Calculated properties

compound, symmetry, system, functional, work function φ [eV], experimental value
Mn6YGe6(10-10) surface, "P6/mmm, hexagonal", "outermost layer 2 Ge, subsurface 4 Mn", r2SCAN, 4.58, -
MgRh3Al2, P4/mmm, "(101) surface, ending in RhAl over MgRh", r2SCAN, 3.99, -
Al20Cr2Ce(110) surface, "Fd-3m, cubic", "outermost layer 2 Al, subsurface 5 Al", r2SCAN, 4.36, -
La2NiRhGe4, Amm2, "(100) surface, ending in LaRhGe2 over LaNiGe2", r2SCAN, 3.82, -
Zn2CoLa(010) surface, "Cmcm, orthorhombic", "outermost layer La, subsurface 2 Zn", r2SCAN, 2.61, -
Ga4CoSr(100) surface, "Pmma, orthorhombic", "outermost layer Ga, subsurface Ga and SrCoGa", r2SCAN, 4.33, -
SmAg2Si2, I4/mmm, "(101) surface, ending in Ag over Si", r2SCAN, 4.57, -
IrSc6Te2(11-20) surface, "P-62m, hexagonal", "outermost layer Sc, subsurface 2 Sc", r2SCAN, 2.97, -
Fe3MnHf2(0001) surface, "R-3m, rhombohedral", "outermost layer Hf, subsurface Mn", r2SCAN, 4.01, -
Ti2CN, R-3m, "(10-11) surface, ending in Ti over C", r2SCAN, 3.20, -
Pd4BaB(100) surface, "Pnma, orthorhombic", "outermost layer Ba, subsurface 2 Pd", r2SCAN, 3.14, -
MgCu6O8(331) surface, "Fm-3m, cubic", "outermost layer O, subsurface 3 Cu", r2SCAN, 5.45, -
SnGa2Co2(01-11) surface, "P-3m1, trigonal", "outermost layer Ga, subsurface Co", r2SCAN, 4.30, -
Ca2MgNi2, Immm, "(011) surface, ending in half a plane of Mg over CaNi", r2SCAN, 3.18, -
W4O14P(011) surface, "P2_12_12_1, orthorhombic", "outermost layer 2 O, subsurface 2 O and W2O2", r2SCAN, 7.08, -
BC8 Si(100) surface, -, "outermost layer Si, subsurface Si", r2SCAN, 4.98, "Si (Fd-3m): work function = 4.91 eV (single crystal, (100) face, p-type, not well substantiated, contact potential difference)"